Within r2SCAN, a (130)-oriented surface of Sc2Ni4Ga3 intermetallic (Cmce) (without spin polarization) is found to have a γ_surf of 1.67 J m-2.
A (013)-oriented surface of cesium tungsten oxide (Cs2WO4) (Pnma) was studied in r2SCAN+rVV10, where its γ_surf equals 0.33 J m-2.
Within r2SCAN, the (121) surface of La4Se7S (P1) is found to have a γ_surf of 0.57 J m-2.
The (211) surface of PaSc3Os4 (P4/mmm) was studied in r2SCAN, where its γ_surf equals 2.28 J m-2.
A (112)-oriented surface of ordered Ag2Te0.5Se2.5 (I4/m) was studied in r2SCAN+rVV10, where its γ_surf equals 0.58 J m-2.
Within r2SCAN, a (111)-oriented surface of barium yttrium protactinium oxide (Ba2YPaO6) (Fm-3m) (remark: perhaps lowered by a distortion) is found to have a γ_surf of 1.33 J m-2.
Within r2SCAN, a (10-11)-oriented surface of iron aluminum boride (Fe10Al6B) (P-31m) is found to have a γ_surf of 2.01 J m-2.
Within r2SCAN, the (11-20) surface of CdGaAsS (R3m) is found to have a γ_surf of 0.55 J m-2.
The (111) surface of BaTi6O13 (P-1) was studied in r2SCAN, where its γ_surf equals 0.87 J m-2.
Within r2SCAN, the (100) surface of TiCu3Zn (Cmcm) is found to have a γ_surf of 1.75 J m-2.
A (10-11)-oriented surface of hafnium gallium carbide (Hf3GaC2) (P63/mmc) was studied in r2SCAN, where its γ_surf equals 2.29 J m-2.
A (210)-oriented surface of cubic NiAs2 (without spin polarization) was studied in r2SCAN, where its γ_surf equals 1.11 J m-2.
Within r2SCAN, a (001)-oriented surface of L-Mg2NF is found to have a γ_surf of 0.98 J m-2.
Within r2SCAN, the (101) surface of Sr5Ag2O8 (I4/mmm) is found to have a γ_surf of 0.83 J m-2.
Within r2SCAN, a (110)-oriented surface of thorium oxide (ThO2) (Fm-3m) is found to have a γ_surf of 1.24 J m-2.
A (11-3)-oriented surface of double perovskite Y2NiMnO6 was studied in r2SCAN+U, where its γ_surf equals 1.57 J m-2.
A (111)-oriented surface of Li2AuGa intermetallic (F-43m) was studied in r2SCAN, where its γ_surf equals 0.73 J m-2.
A (331)-oriented surface of beta-MnS was studied in r2SCAN+rVV10 (remark: may be polar), where its γ_surf equals 0.92 J m-2.
Within r2SCAN+rVV10, a (010)-oriented surface of BaCu intermetallic (Cmcm) is found to have a γ_surf of 0.31 J m-2.
Within r2SCAN+rVV10, a (110)-oriented surface of AgCu2AsTe4 (I-42m) is found to have a γ_surf of 0.41 J m-2.
Within r2SCAN, a (001)-oriented surface of SmMg2Ga4 intermetallic (Immm) is found to have a γ_surf of 0.81 J m-2.
A (102)-oriented surface of Mg2Pd3Au intermetallic (P4/mmm) was studied in r2SCAN, where its γ_surf equals 1.37 J m-2.
Within r2SCAN+rVV10, the (110) surface of MgZn3Te4 (I-42m) is found to have a γ_surf of 0.44 J m-2.
Within r2SCAN, a (11-26)-oriented surface of Ag6Zn7 intermetallic (R-3m) is found to have a γ_surf of 1.05 J m-2.